Computed values

r²SCAN+rVV10 run on IrO2(100)/MgSc2S4(110) interface (remark: this method failed a lab check: work of separation) finished: work of separation per unit area = 1.75 J/m²
r²SCAN+rVV10 run on Ta(100)/hexagonal CuI(11-20) interface, coincidence cell 2 (remark: this method failed a lab check: work of separation) finished: work of separation per unit area = 1.80 J/m²
r²SCAN+rVV10 run on CaO(100)/BaNiO3(11-20) interface finished: work of separation per unit area = 0.827 J/m², shortest film–substrate distance = 2.29 Å, potential step due to the interface dipole = -0.429 eV
r²SCAN+rVV10 run on PtTe(0001)/PtTe2(0001) interface finished: work of separation per unit area = 0.684 J/m², shortest film–substrate distance = 3.49 Å, CPD = 0.374 eV
r²SCAN+rVV10 run on Cd(10-10)/Ba2ZnO3(001) interface (remark: this method failed a lab check: work of separation) finished: work of separation per unit area = 0.820 J/m²
r²SCAN+rVV10 run on C2/c NdNbO4(22-1) on P-421m BaTe3(100) finished: work of separation per unit area = 0.916 J/m², shortest film–substrate distance = 2.55 Å, potential step due to the interface dipole = -0.849 eV
r²SCAN+rVV10 run on NiBr2(0001)/BaF2(111) interface finished: work of separation per unit area = 0.210 J/m², shortest film–substrate distance = 3.17 Å, potential step due to the interface dipole = 0.0961 eV
r²SCAN+rVV10 run on Ag3Sn(100)/BaTe2(101) interface (remark: this method failed a lab check: work of separation) finished: work of separation per unit area = 0.976 J/m²
r²SCAN+rVV10 run on SiSe2(010)/LuNiSb(110) interface finished: work of separation per unit area = 0.882 J/m², shortest film–substrate distance = 2.37 Å, potential step due to the interface dipole = 0.910 eV
r²SCAN+rVV10 run on I4/m Hf5Te4(110) on I4/m Ti5Te4(110) finished: work of separation per unit area = 0.980 J/m², shortest film–substrate distance = 2.80 Å, CPD = -0.343 eV
r²SCAN+rVV10 run on hexagonal La(0001)/CaMg2Bi2(0001) interface (remark: this method failed a lab check: work of separation) finished: work of separation per unit area = 1.51 J/m²
r²SCAN+rVV10 run on Ca(110)/Sr3GeO(100) interface (remark: this method failed a lab check: work of separation) finished: work of separation per unit area = 0.929 J/m²